{"compound": "Si4Sn3Ge", "space_group": "Pm", "method": "DFT-PBE", "mixing enthalpy with respect to Pm SiGe and Pm SiSn [meV per atom]": -9.951}